First-principles data

Within MACE-MPA-0+D3(BJ) (machine-learned potential), Mg2SSeTe2Zn2 in P-4, tetragonal is found to have a C44 of 25.78 GPa, a highest zone-center phonon frequency of the computed cell of 346.3 cm⁻¹, a Poisson's ratio (Voigt–Reuss–Hill average) of 0.338, a polycrystalline P-wave velocity of 4.190 km s⁻¹, a polycrystalline transverse sound velocity of 2.073 km s⁻¹ and a θD^el of 232.7 K.
AlClSe in P3m1, trigonal was studied in rev-vdW-DF2, where its C44 equals 5.46 GPa and its Poisson's ratio (Voigt–Reuss–Hill average) equals 0.266.
Within PET-MAD-S 1.6 (machine-learned potential), ScIn2N3 in P3m1 is found to have a C44 of 42.33 GPa, a Poisson's ratio (Voigt–Reuss–Hill average) of 0.332, a polycrystalline P-wave velocity of 5.953 km s⁻¹, a polycrystalline transverse sound velocity of 2.985 km s⁻¹ and a θD^el of 401.8 K.
B2Ti2W in P4/mbm, tetragonal was studied in PET-OMat-S (machine-learned potential), where its C44 equals 179.4 GPa, its Poisson's ratio (Voigt–Reuss–Hill average) equals 0.218, its polycrystalline P-wave velocity equals 7.185 km s⁻¹, its polycrystalline transverse sound velocity equals 4.312 km s⁻¹ and its θD^el equals 627.3 K.